Calculated properties

rock salt Al0.75Sc0.25N with P on 4.17% of the anion sites, stress-free, one quasi-random Al36Sc12P2N46 cell
functional: r2SCAN+rVV10
mean Bader charge on Al atoms: 2.52 e
mean Bader charge on Sc atoms: 1.90 e
mean Bader charge on N atoms: -2.36 e
mean Bader charge on P atoms: -2.38 e

charge-compensated Al/Ti co-doped polar orthorhombic Hf0.5Zr0.5O2 (Pca2_1) with Al on 6.25% and Ti on 3.12% of cation sites and vacancies on 1.56% of O sites, fully relaxed Zr15Hf14Al2TiO63 supercell, one special quasi-random structure
functional: r2SCAN+rVV10
mean Bader charge on Al atoms: 2.59 e
mean Bader charge on Hf atoms: 2.73 e
mean Bader charge on Zr atoms: 2.68 e
mean Bader charge on Ti atoms: 2.35 e
mean Bader charge on O atoms: -1.37 e

flat-constrained layered hexagonal Al0.75Sc0.25N with 2.08% As substitution on the anion sublattice, fully relaxed Al36Sc12N47As supercell, one special quasi-random structure
functional: r2SCAN+rVV10
mean Bader charge on Al atoms: 2.51 e
mean Bader charge on Sc atoms: 1.87 e
mean Bader charge on N atoms: -2.36 e
mean Bader charge on As atoms: -2.09 e

tetragonal polymorph of HfO2 (P42/nmc) with 12.5% of its cation sites taken by Al and 6.25% by W, fully relaxed Hf26Al4W2O64 supercell, one special quasi-random structure
functional: r2SCAN+rVV10
remark: the tetragonal cell is distorted, and is tetragonal only on average
mean Bader charge on Al atoms: 2.59 e
mean Bader charge on Hf atoms: 2.73 e
mean Bader charge on W atoms: 3.13 e
mean Bader charge on O atoms: -1.37 e

layered hexagonal (held flat) AlN with Mg on 16.7% of the cation sites and Zr on 16.7% of the cation sites, clamped to the wurtzite phase's (0001) plane at +1% biaxial strain, one quasi-random Al32Mg8Zr8N48 cell
functional: r2SCAN+rVV10
mean Bader charge on Al atoms: 2.52 e
mean Bader charge on Mg atoms: 1.70 e
mean Bader charge on Zr atoms: 2.28 e
mean Bader charge on N atoms: -2.34 e

Al,Ta co-doped antipolar orthorhombic Pbca Hf0.5Zr0.5O2 with 6.25% Al and 6.25% Ta on the cation sites, in-plane cell vectors of the polar phase's (001) plane scaled by 0% biaxial strain, own orientation of lowest energy, one special quasi-random Hf14Zr14Al2Ta2O64 cell
functional: r2SCAN+rVV10
mean Bader charge on Al atoms: 2.60 e
mean Bader charge on Hf atoms: 2.73 e
mean Bader charge on Zr atoms: 2.69 e
mean Bader charge on Ta atoms: 3.04 e
mean Bader charge on O atoms: -1.36 e

Sr-Ti co-doped h-BN-like AlN (4.17% Sr, 4.17% Ti of cation sites), constrained to be planar, fully relaxed Al44Sr2Ti2N48 supercell, one special quasi-random structure
functional: r2SCAN+rVV10
mean Bader charge on Al atoms: 2.52 e
mean Bader charge on Sr atoms: 1.35 e
mean Bader charge on Ti atoms: 2.07 e
mean Bader charge on N atoms: -2.45 e

Al,V co-doped antipolar orthorhombic Pbca HfO2 with 6.25% Al and 6.25% V on the cation sites, fully relaxed Hf28Al2V2O64 supercell, one special quasi-random structure
functional: r2SCAN+rVV10
mean Bader charge on Al atoms: 2.60 e
mean Bader charge on Hf atoms: 2.73 e
mean Bader charge on V atoms: 2.34 e
mean Bader charge on O atoms: -1.35 e

zinc blende Al0.67Sc0.33N with Hf on 2.08% of the cation sites and C on 2.08% of the anion sites, stress-free, one quasi-random Al31Sc16HfCN47 cell
functional: r2SCAN+rVV10
mean Bader charge on Al atoms: 2.48 e
mean Bader charge on Sc atoms: 1.87 e
mean Bader charge on Hf atoms: 2.14 e
mean Bader charge on N atoms: -2.26 e
mean Bader charge on C atoms: -2.65 e

Ga/La co-doped rocksalt AlN with 4.17% Ga and 4.17% La on the cation sites, fully relaxed Al44Ga2La2N48 supercell, one special quasi-random structure
functional: r2SCAN+rVV10
mean Bader charge on Al atoms: 2.53 e
mean Bader charge on La atoms: 1.76 e
mean Bader charge on Ga atoms: 1.76 e
mean Bader charge on N atoms: -2.47 e

Zn/Sn co-doped rocksalt AlN with 4.17% Zn and 4.17% Sn on the cation sites, fully relaxed Al44Zn2Sn2N48 supercell, one special quasi-random structure
functional: r2SCAN+rVV10
mean Bader charge on Al atoms: 2.54 e
mean Bader charge on Sn atoms: 2.31 e
mean Bader charge on Zn atoms: 1.21 e
mean Bader charge on N atoms: -2.48 e